Computed values

With hybrid DFT (HSE06), we obtain for the point defect As_{S} in zirconium trisulfide (P21/m) (Wyckoff position 2e at (0.03, 0.25, 0.83)) an ε(3+/2+) − Ev of 0.06 eV, an Ec − ε(3+/2+) of 1.92 eV, an ε(2+/+) − Ev of 0.50 eV, an Ec − ε(2+/+) of 1.48 eV, an ε(+/0) − Ev of 1.15 eV and an Ec − ε(+/0) of 0.84 eV.
With DD-RSH-CAM, we obtain for the point defect Al_{Zn} in ordered Mg0.25Zn0.75O (Pmn21) (2a position with (x, y, z) = (0, 0.83, 0.5)) an ε(+/0) − Ev of 4.83 eV and an Ec − ε(+/0) of 0.06 eV.
With r2SCAN with HSE06 band edges, we obtain for Zr on La's site in SrLaGa3O7 (Cmm2) an ε(+/-) − Ev of 4.30 eV and an Ec − ε(+/-) of 0.74 eV.
With hybrid DFT (HSE06), we obtain for the point defect S_{i} in Ge1 S3 Si1 (P21/c) an ε(2+/0) − Ev of 0.69 eV, an Ec − ε(2+/0) of 2.20 eV, an ε(0/2-) − Ev of 1.36 eV and an Ec − ε(0/2-) of 1.54 eV.
With hybrid DFT (HSE06), we obtain for the point defect N_{Se} in Cu1 O1 Sb1 Se2 Sr1 (P21/m) (Wyckoff position 2e at (0.58, 0.25, 0.71)) an ε(0/-) − Ev of 0.06 eV and an Ec − ε(0/-) of 1.81 eV.
With DFT (r2SCAN), we obtain for the point defect Ca_{Hf} in monoclinic hafnium oxide (remark: the host may rearrange around Ca_Hf(0)) an ε(0/2-) − Ev of 0.40 eV.
With r2SCAN+rVV10 with HSE06 band edges, we obtain for the point defect V_{Cd} in Cd2 Hg1 S2 Se1 (Cmc21) an ε(2+/0) − Ev of 0.51 eV, an Ec − ε(2+/0) of 0.88 eV, an ε(0/2-) − Ev of 0.71 eV and an Ec − ε(0/2-) of 0.69 eV.
Calculations on the point defect H_{i} in Ca2 O4 Ti1 (Pnma) with r2SCAN with HSE06 band edges yield an ε(+/-) − Ev of 3.84 eV and an Ec − ε(+/-) of 1.99 eV.